r²SCAN run on monoclinic HfO2 (P21/c), interstitial Cr, in the lowest form on its migration path (remark: a rival form or path lies close; the supercell may bias an open shell's anisotropy; not checked against measurements) finished: lowest eigenvalue of the elastic dipole tensor in charge state +3, with the Fermi level at the VBM (positive for lattice expansion) = -7.2 eV, P_2 (principal elastic dipole components ordered P_1 ≤ P_2 ≤ P_3, positive = expansive), q = +3, E_F = E_VBM = 11.9 eV, P_1 in the +3 charge state for E_F = E_v (elastic dipole principal values ordered P_1 ≥ P_2 ≥ P_3, positive for dilatation of the crystal) = 21.2 eV
DD-r2SCAN run on alpha-quartz SiO2 (P3221), As on Si's site next to interstitial H, in its lowest form at each charge (remark: the pair may not be bound; not checked against measurements) finished: lowest eigenvalue of the elastic dipole tensor in charge state -2, with the Fermi level at the VBM (positive for lattice expansion) = -7.3 eV, P_2 (principal elastic dipole components ordered P_1 ≤ P_2 ≤ P_3, positive = expansive), q = -2, E_F = E_VBM = 10.2 eV, P_1 in the -2 charge state for E_F = E_v (elastic dipole principal values ordered P_1 ≥ P_2 ≥ P_3, positive for dilatation of the crystal) = 17.8 eV
GGA-PBEsol run on Ag (Fm-3m), zirconium-vacancy complex, in the lowest form on its migration path (remark: a rival form or path lies close; this method missed its lab check) finished: P_min, lowest principal value of the elastic dipole tensor P_ij (P > 0 for expansion) = -0.5 eV, P_2, elastic dipole tensor eigenvalue with P_1 ≤ P_2 ≤ P_3 (positive for expansion) = -0.5 eV, largest eigenvalue of the defect force-dipole tensor (positive when the defect expands the lattice) = -0.3 eV
DD-r2SCAN run on 3C-SiC (F-43m), interstitial N, in its lowest form at each charge (remark: the spin is unsure; not checked against measurements) finished: lowest eigenvalue of the elastic dipole tensor in charge state +1, with the Fermi level at the VBM (positive for lattice expansion) = 5.8 eV, P_2 (principal elastic dipole components ordered P_1 ≤ P_2 ≤ P_3, positive = expansive), q = +1, E_F = E_VBM = 14.5 eV, P_1 in the +1 charge state for E_F = E_v (elastic dipole principal values ordered P_1 ≥ P_2 ≥ P_3, positive for dilatation of the crystal) = 25.4 eV
r²SCAN run on θ-CuAl2, cobalt replacing aluminum (remark: not checked against measurements) finished: P_min, lowest principal value of the elastic dipole tensor P_ij (P > 0 for expansion) = -8.1 eV, P_2, elastic dipole tensor eigenvalue with P_1 ≤ P_2 ≤ P_3 (positive for expansion) = -2.7 eV, largest eigenvalue of the defect force-dipole tensor (positive when the defect expands the lattice) = -1.7 eV
HSE run on beta-Si3N4, boron interstitial, in the lowest form on its migration path (remark: a rival form or path lies close; not checked against measurements) finished: lowest eigenvalue of the elastic dipole tensor in charge state -1, with the Fermi level at the VBM (positive for lattice expansion) = 1.7 eV, P_2 (principal elastic dipole components ordered P_1 ≤ P_2 ≤ P_3, positive = expansive), q = -1, E_F = E_VBM = 18.4 eV, P_1 in the -1 charge state for E_F = E_v (elastic dipole principal values ordered P_1 ≥ P_2 ≥ P_3, positive for dilatation of the crystal) = 33.0 eV
r²SCAN run on C (Fd-3m), substitutional zinc impurity, in its lowest form at each charge (remark: the spin is unsure) finished: algebraically smallest eigenvalue of P_ij, the elastic dipole tensor, in the 0 charge state (positive if the crystal expands) = 24.1 eV, second-largest principal component of the elastic dipole tensor for charge state 0 (positive if the defect expands the lattice) = 24.5 eV, elastic dipole tensor, max. principal value (q = 0, > 0 for expansion) = 36.3 eV
r²SCAN run on wurtzite GaN (P63mc), Tc on Ga's site, in its lowest form at each charge (remark: not checked against measurements) finished: lowest eigenvalue of the elastic dipole tensor in charge state +2, with the Fermi level at the VBM (positive for lattice expansion) = 1.2 eV, P_2 (principal elastic dipole components ordered P_1 ≤ P_2 ≤ P_3, positive = expansive), q = +2, E_F = E_VBM = 9.1 eV, P_1 in the +2 charge state for E_F = E_v (elastic dipole principal values ordered P_1 ≥ P_2 ≥ P_3, positive for dilatation of the crystal) = 9.1 eV
r²SCAN run on alpha-Al2O3 (R-3c), Y on Al's site, in its lowest form at each charge (remark: not checked against measurements) finished: algebraically smallest eigenvalue of P_ij, the elastic dipole tensor, in the 0 charge state (positive if the crystal expands) = 13.7 eV, second-largest principal component of the elastic dipole tensor for charge state 0 (positive if the defect expands the lattice) = 25.0 eV, elastic dipole tensor, max. principal value (q = 0, > 0 for expansion) = 25.0 eV
r²SCAN run on wurtzite AlN, complex formed by an aluminum monovacancy and yttrium replacing aluminum, in its lowest form at each charge (remark: not checked against measurements) finished: lowest eigenvalue of the elastic dipole tensor in charge state -2, with the Fermi level at the VBM (positive for lattice expansion) = -3.5 eV, P_2 (principal elastic dipole components ordered P_1 ≤ P_2 ≤ P_3, positive = expansive), q = -2, E_F = E_VBM = 29.9 eV, P_1 in the -2 charge state for E_F = E_v (elastic dipole principal values ordered P_1 ≥ P_2 ≥ P_3, positive for dilatation of the crystal) = 30.9 eV
r²SCAN run on beta-Ga2O3 (C2/m), Cu on Ga's site, in its lowest form at each charge (remark: the supercell may bias an open shell's anisotropy; not checked against measurements) finished: lowest eigenvalue of the elastic dipole tensor in charge state +1, with the Fermi level at the VBM (positive for lattice expansion) = -1.5 eV, P_2 (principal elastic dipole components ordered P_1 ≤ P_2 ≤ P_3, positive = expansive), q = +1, E_F = E_VBM = -0.6 eV, P_1 in the +1 charge state for E_F = E_v (elastic dipole principal values ordered P_1 ≥ P_2 ≥ P_3, positive for dilatation of the crystal) = 0.3 eV
r²SCAN run on WC-type TaN, carbon interstitial, in the lowest form on its migration path (remark: a rival form or path lies close; not checked against measurements) finished: P_min, lowest principal value of the elastic dipole tensor P_ij (P > 0 for expansion) = 23.6 eV, P_2, elastic dipole tensor eigenvalue with P_1 ≤ P_2 ≤ P_3 (positive for expansion) = 23.6 eV, largest eigenvalue of the defect force-dipole tensor (positive when the defect expands the lattice) = 39.2 eV
HSE run on zinc-blende SiGe (F-43m), vacancy of Si next to interstitial H, an ordered alloy, in its lowest form at each charge (remark: the spin is unsure; not checked against measurements) finished: lowest eigenvalue of the elastic dipole tensor in charge state -1, with the Fermi level at the VBM (positive for lattice expansion) = -5.9 eV, P_2 (principal elastic dipole components ordered P_1 ≤ P_2 ≤ P_3, positive = expansive), q = -1, E_F = E_VBM = -5.9 eV, P_1 in the -1 charge state for E_F = E_v (elastic dipole principal values ordered P_1 ≥ P_2 ≥ P_3, positive for dilatation of the crystal) = 1.6 eV
r²SCAN run on alpha-Ge, substitutional tungsten impurity, in its lowest form at each charge (remark: the spin is unsure) finished: lowest eigenvalue of the elastic dipole tensor in charge state -1, with the Fermi level at the VBM (positive for lattice expansion) = 1.3 eV, P_2 (principal elastic dipole components ordered P_1 ≤ P_2 ≤ P_3, positive = expansive), q = -1, E_F = E_VBM = 1.3 eV, P_1 in the -1 charge state for E_F = E_v (elastic dipole principal values ordered P_1 ≥ P_2 ≥ P_3, positive for dilatation of the crystal) = 3.1 eV
DD-r2SCAN run on zinc-blende GaAs, complex formed by a gallium monovacancy and an arsenic-on-gallium antisite defect, in its lowest form at each charge finished: lowest eigenvalue of the elastic dipole tensor in charge state -2, with the Fermi level at the VBM (positive for lattice expansion) = -5.2 eV, P_2 (principal elastic dipole components ordered P_1 ≤ P_2 ≤ P_3, positive = expansive), q = -2, E_F = E_VBM = -3.8 eV, P_1 in the -2 charge state for E_F = E_v (elastic dipole principal values ordered P_1 ≥ P_2 ≥ P_3, positive for dilatation of the crystal) = -3.0 eV
HSE run on rutile GeO2 (P42/mnm), Zn on Ge's site, in its lowest form at each charge (remark: not checked against measurements) finished: lowest eigenvalue of the elastic dipole tensor in charge state -2, with the Fermi level at the VBM (positive for lattice expansion) = 7.5 eV, P_2 (principal elastic dipole components ordered P_1 ≤ P_2 ≤ P_3, positive = expansive), q = -2, E_F = E_VBM = 14.4 eV, P_1 in the -2 charge state for E_F = E_v (elastic dipole principal values ordered P_1 ≥ P_2 ≥ P_3, positive for dilatation of the crystal) = 16.5 eV
HSE run on zircon-type HfSiO4, magnesium interstitial, in the lowest form on its migration path (remark: not checked against measurements) finished: lowest eigenvalue of the elastic dipole tensor in charge state +2, with the Fermi level at the VBM (positive for lattice expansion) = 6.3 eV, P_2 (principal elastic dipole components ordered P_1 ≤ P_2 ≤ P_3, positive = expansive), q = +2, E_F = E_VBM = 9.8 eV, P_1 in the +2 charge state for E_F = E_v (elastic dipole principal values ordered P_1 ≥ P_2 ≥ P_3, positive for dilatation of the crystal) = 18.3 eV
RPBE run on alpha-Ti (P63/mmc), substitutional lithium impurity (remark: the same calculation in PBEsol missed its lab check) finished: P_min, lowest principal value of the elastic dipole tensor P_ij (P > 0 for expansion) = -1.2 eV, P_2, elastic dipole tensor eigenvalue with P_1 ≤ P_2 ≤ P_3 (positive for expansion) = -1.2 eV, largest eigenvalue of the defect force-dipole tensor (positive when the defect expands the lattice) = -1.0 eV
GGA-PBEsol run on rock-salt TiC, sulfur replacing titanium (remark: not checked against measurements) finished: P_min, lowest principal value of the elastic dipole tensor P_ij (P > 0 for expansion) = 2.1 eV, P_2, elastic dipole tensor eigenvalue with P_1 ≤ P_2 ≤ P_3 (positive for expansion) = 2.1 eV, largest eigenvalue of the defect force-dipole tensor (positive when the defect expands the lattice) = 5.7 eV
r²SCAN run on CuAu-I ordered InGaAs2 (P-4m2), interstitial Ge, an ordered alloy, in the lowest form on its migration path (remark: a rival form or path lies close; not checked against measurements) finished: lowest eigenvalue of the elastic dipole tensor in charge state +2, with the Fermi level at the VBM (positive for lattice expansion) = 9.1 eV, P_2 (principal elastic dipole components ordered P_1 ≤ P_2 ≤ P_3, positive = expansive), q = +2, E_F = E_VBM = 13.6 eV, P_1 in the +2 charge state for E_F = E_v (elastic dipole principal values ordered P_1 ≥ P_2 ≥ P_3, positive for dilatation of the crystal) = 13.6 eV
HSEsol run on monoclinic ZrO2 (P21/c), sulfur replacing oxygen, in its lowest form at each charge (remark: not checked against measurements) finished: algebraically smallest eigenvalue of P_ij, the elastic dipole tensor, in the 0 charge state (positive if the crystal expands) = -5.2 eV, second-largest principal component of the elastic dipole tensor for charge state 0 (positive if the defect expands the lattice) = 6.0 eV, elastic dipole tensor, max. principal value (q = 0, > 0 for expansion) = 21.0 eV
r²SCAN run on c-In2O3, oxygen–indium divacancy, in its lowest form at each charge (remark: not checked against measurements) finished: lowest eigenvalue of the elastic dipole tensor in charge state -1, with the Fermi level at the VBM (positive for lattice expansion) = -0.8 eV, P_2 (principal elastic dipole components ordered P_1 ≤ P_2 ≤ P_3, positive = expansive), q = -1, E_F = E_VBM = 5.3 eV, P_1 in the -1 charge state for E_F = E_v (elastic dipole principal values ordered P_1 ≥ P_2 ≥ P_3, positive for dilatation of the crystal) = 6.3 eV
r²SCAN run on zinc-blende InP (F-43m), O on P's site next to O on P's site, in its lowest form at each charge finished: algebraically smallest eigenvalue of P_ij, the elastic dipole tensor, in the 0 charge state (positive if the crystal expands) = -20.4 eV, second-largest principal component of the elastic dipole tensor for charge state 0 (positive if the defect expands the lattice) = -16.1 eV, elastic dipole tensor, max. principal value (q = 0, > 0 for expansion) = -9.4 eV
HSE run on ZrSiO4 (I41/amd), fluorine replacing oxygen, in its lowest form at each charge (remark: not checked against measurements) finished: lowest eigenvalue of the elastic dipole tensor in charge state +1, with the Fermi level at the VBM (positive for lattice expansion) = -1.3 eV, P_2 (principal elastic dipole components ordered P_1 ≤ P_2 ≤ P_3, positive = expansive), q = +1, E_F = E_VBM = 1.5 eV, P_1 in the +1 charge state for E_F = E_v (elastic dipole principal values ordered P_1 ≥ P_2 ≥ P_3, positive for dilatation of the crystal) = 5.0 eV